Calculated properties

formula; space group; case; experiment; theory; remark; result
CdSc3Ag2; P4/mmm; -; -; PET-MAD-S 1.6 (machine-learned potential); -; lowest optical phonon frequency at Γ (imaginary shown as negative) 77.31 cm-1
tetragonal Ba2GaO3Cl; P4/nmm, tetragonal; on the lattice of Ba2InO3Cl; -; r2SCAN+D3(BJ); without LO-TO splitting; highest-frequency Γ mode without LO–TO splitting 636 cm-1
SrCdO2; R-3m; -; -; PBEsol; without LO-TO splitting; highest-frequency Γ mode without LO–TO splitting 428 cm-1
orthorhombic LaYRu2Ge2Si4; Amm2, orthorhombic; -; -; r2SCAN; -; lowest optical phonon frequency at Γ (imaginary shown as negative) 91.75 cm-1
orthorhombic Ba2AlTaO6 (barium aluminum tantalate); Pmmm, orthorhombic; on the lattice of Pb2AlTaO6; -; HISS; -; theoretical lowest direct bandgap 3.361 eV
orthorhombic WMoIrCo; Pmmm, orthorhombic; on the lattice of WMoIrPt; -; r2SCAN; -; lowest optical phonon frequency at Γ (imaginary shown as negative) 91.33 cm-1
tetragonal Y3ZnCu2; P4/mmm, tetragonal; -; -; HSE06; -; bulk modulus K 65 GPa
monoclinic GaAl2Te3; C2/m, monoclinic; -; -; HSE06+D3(BJ); -; formation energy per atom -0.40 eV atom⁻¹
orthorhombic B5N3PAs; Imm2, orthorhombic; at 4 GPa; -; r2SCAN; -; "maximum distance from B to its first-shell neighbors 1.927 Å; relative change in volume ΔV/V0 -1.530 %"
Sr2ZnAsBi; P21/m; -; -; r2SCAN; -; volume 32.2 A^3/atom
monoclinic Cd2HgZnSe4; Cm, monoclinic; +1.6% biaxial strain in the (001) plane, other dimensions held; -; PET-OMat-S (machine-learned potential); -; "E_strain 4.452 meV atom⁻¹; average in-plane stress (σxx + σyy)/2 (tensile > 0) 1.517 GPa"
rhombohedral SrHfO3 (strontium hafnate); R3c, rhombohedral; on the lattice of CaHfO3; unstrained SrHfO3 (cubic perovskite, Pm-3m): band gap = 6.1 eV; HSE06; -; theoretical energy gap 5.92 eV
tetragonal Sr2SeTe; P4/mmm, tetragonal; -; -; PBEsol; -; "lowest optical phonon frequency at Γ (imaginary shown as negative) 53.68 cm-1; ⟨ε∞⟩ 5.875; static refractive index n(0) averaged over directions 2.424"
tetragonal LaRhAl5; P4/mmm, tetragonal; -; -; LDA (VWN)+SOC; -; theoretical energy gap 0.00 eV
Nb2CuCS2; P3m1; -1% biaxial strain in the (11-20) plane; -; r2SCAN; -; "density of states N(E) averaged over approximately EF ± 0.2 eV 0.242 states/eV per atom; E_strain 3.035 meV atom⁻¹; average in-plane stress (σxx + σyy)/2 (tensile > 0) -3.318 GPa"
cubic Na4Br3I; Pm-3m, cubic; -; -; PBE0; -; "Hill shear modulus 11.04 GPa; Hill Young's modulus EH 27.74 GPa; elastic constant C11 38.23 GPa; elastic constant C12 9.36 GPa; elastic constant C44 9.21 GPa; Poisson's ratio νH in the Hill approximation 0.257"